First-principles data

BaCu₂P₂ [I4/mmm]; MACE-MPA-0 (machine-learned potential); bulk modulus: 58 GPa
As₆BaGe₇P₆ [P1̄]; SevenNet-l3i5 (machine-learned potential); bulk modulus: 30 GPa
Rb2CaCl2I2 [I4/mmm]; PET-MAD-S 1.6 (machine-learned potential); bulk modulus: 16 GPa
Cu3SbTe4 [I-42m]; PET-OMat-S (machine-learned potential); bulk modulus: 50 GPa
AlLaO₆W [P312]; PET-OMat-S (machine-learned potential); bulk modulus: 139 GPa
Mn6InGa3Al2 [Cm]; MACE-MPA-0 (machine-learned potential) (remark: doubtful: it relaxed to a cell whose proportions differ from the given one's by over 8%); bulk modulus: 122 GPa
K₂Li₄LuSb₄Sc [C2/m]; PET-OMat-S (machine-learned potential); bulk modulus: 26 GPa
Al₄CdMnO₈ [F4̄3m]; r²SCAN; bulk modulus: 201 GPa
In₂Ni₃ [P6₃/mmc]; PBEsol; bulk modulus: 125 GPa
AgAl₂Cu₄ [I4/mmm]; PBEsol; bulk modulus: 141 GPa
ordered Sn₀.₂Ge₀.₈S₀.₆Te₀.₄ [R3m]; PET-OMAD-S (machine-learned potential); bulk modulus: 43 GPa
BiC₄Y₈ [C2/m]; PBEsol; bulk modulus: 72 GPa
Cd7HgSe7Te [P3m1]; MACE-MPA-0 (machine-learned potential); bulk modulus: 38 GPa
FeGe₂Y [R3̄m]; r²SCAN (remark: not the ground state; doubtful); bulk modulus: 94 GPa
CoNb₂Ni₃ [P6₃/mmc]; SevenNet-l3i5 (machine-learned potential); bulk modulus: 236 GPa
CaCuSbSr [I4̄m2]; r²SCAN; bulk modulus: 40 GPa
CLa₆O₅ [C2/m]; PBEsol; bulk modulus: 131 GPa
Co₂MoRh [P3m1]; SevenNet-l3i5 (machine-learned potential); bulk modulus: 253 GPa
AgCaPdSi₂ [I4̄m2]; PBEsol; bulk modulus: 105 GPa
Ca₃MgO₂S₂ [Cmmm]; vdW-DF-cx; bulk modulus: 73 GPa
Ba₄BiSb₃Zn₂ [Cm]; PET-OMat-S (machine-learned potential); bulk modulus: 28 GPa
PdAuIn2 [Fm-3m]; MACE-MPA-0 (machine-learned potential); bulk modulus: 86 GPa
V6CrGa [Pm-3]; PBEsol; bulk modulus: 201 GPa
Cd5ZnS4Se2 [Pmm2]; PET-OMat-S (machine-learned potential); bulk modulus: 52 GPa